Calculated properties

Compound, Space group, Case, Functional, E_coh [eV/atom], expt.
FHOZn, "R3m, No. 160", started as R3m, AFQMC, 3.687, -
S, C2221, -, AFQMC, 2.928, "S (Fddd): cohesive energy = 277 kJ/mol, or 2.87 eV per atom"
BrHOSr, "P3m1, No. 156", -, AFQMC, 4.239, -
MgSiO3, R32, -, AFQMC, 5.841, -
cubic F3RbZn, -, -, AFQMC, 3.783, -